Simulation summary

r²SCAN predicts that Pt5InSi [#123] has a mass density of 16.69 g/cm³, an energy relative to the most stable decomposition products of -5 meV/atom, a cohesive energy Ec of 5.67 eV/atom and a N(EF) of 0.42 per eV per atom. r²SCAN+U predicts that K2NiF5 [#123] has a lowest q = 0 optical vibrational frequency among the two magnetically ordered states of 93 cm-1 and a spin-phonon frequency shift Δω at Γ of 49 cm-1. r²SCAN gives AcTeBr [Pmmn] a computed EP at the smallest direct gap of 0.00 eV. r²SCAN+rVV10, from the optical spectrum gives LiCu4As [#63] a free-carrier plasma frequency ωp of 4.94 eV. r²SCAN with spin-orbit coupling, by independent particles and with the shift to HSE06's gap, at 589 nm predicts that Hg6(PF6)Te4F3 [#87] (gap: HSE06, wavelength: 589, thickness: 500) has an index of refraction at λ = 589 nm with spin–orbit interaction (if hν is below the direct bandgap) of 2.41 and a SOC-included birefringence at 589 nm (if the photon energy is less than the direct gap) of 0.026. a learned potential, quasi-harmonic to first order, on a structure that the potential relaxed and DFT didn't predicts that Y2Ni2Sn [#71] has an orientationally averaged coefficient of linear thermal expansion α at room temperature from a machine-learned interatomic potential of 10.8 ppm/K, an average linear CTE (300–1000 K, MLIP) of 11.1 ppm/K, a Grüneisen γ (300 K, ML potential) of 1.53, a constant-volume temperature derivative of pressure at room temperature from a machine-learned force field of 3.11 MPa/K, an a-axis CTE at room temperature (MLIP) of 7.6 ppm/K and a b-axis CTE at room temperature (ML potential) of 12.9 ppm/K. GGA-PBEsol predicts that Ba2SnSb2 [#71] has an electron-phonon-coupling-weighted log-average phonon energy of 8.2 meV, a clean-limit London penetration depth of 82 nm, a clean-limit coherence length of 147 nm, a spread of SC gap Δ(k) over the FS of 35 % and a product λ⟨ω²⟩ of EPC constant and mean square phonon frequency of 64 meV². r²SCAN+rVV10 gives Rb2ZrSnTe4 [#15] a mass density of 4.61 g/cm³ and a cohesive energy Ec of 3.58 eV/atom. r²SCAN gives CaYCdTl [F-43m] a bulk resistivity at room temperature of 17.9 μΩ cm. r²SCAN+rVV10 predicts that NaCuO2 [#12] has a formation enthalpy of -1.19 eV/atom. anisotropic Eliashberg theory in PBEsol gives ThMg2 [#227] a critical temperature within the anisotropic Migdal–Eliashberg formalism of 1.4 K. r²SCAN gives LuTcB4 [#51] a mass density of 9.04 g/cm³, an energy relative to the most stable decomposition products of 256 meV/atom, a cohesive energy Ec of 6.31 eV/atom and a N(EF) of 0.32 per eV per atom. PBEsol, for the best-conducting or the mean polarisation predicts that PbIn2Zr2S4 [#164] (wavelength: 633, thickness: 10) (remark: above a zero of ε1 at 3.95 eV that is too damped to count) has a lowest plasmon excitation energy (polarization-averaged or polarized along the best-conducting direction) of 16.76 eV. Boltzmann equation in PET-MAD, on a structure that the potential relaxed and DFT didn't gives Cs2TiO2Te [#36] (temperature: 300) an average κL at room temperature (MLIP, BTE) of 0.40 W/(m·K), a κL along the highest-κL direction (BTE, MLIP, 300 K) of 0.46 W/(m·K), a MLIP-BTE phonon thermal conductivity at room temperature, minimised over all directions of 0.36 W/(m·K), a ratio of κL along the most conductive direction to that along the least conductive at room temperature (Boltzmann transport, ML interatomic potential) of 1.29, a mean phonon thermal conductivity κph at room temperature for isotopically pure material (Boltzmann transport, machine-learned force field) of 0.41 W/(m·K) and a mean relative phonon linewidth at room temperature (BTE, machine-learning potential) of 7.0 %. HSE predicts that RbGeI3 [Pna21] has a computed direct band gap of 1.96 eV and a computed band gap with SOC of 1.83 eV. r²SCAN+rVV10 gives RaB2S4 [#85] a net magnetization of 0.00 μ_B/atom.